{"compound": "Cu", "space_group": "Fm-3m", "system": "V-O pair (V on Cu's site and interstitial O), 108-site supercell, 4.09 Å apart, sharing 1 host neighbour, O beside 6 Cu", "method": "r2SCAN meta-GGA", "shortest O-Cu interatomic distance [Å]": 1.95}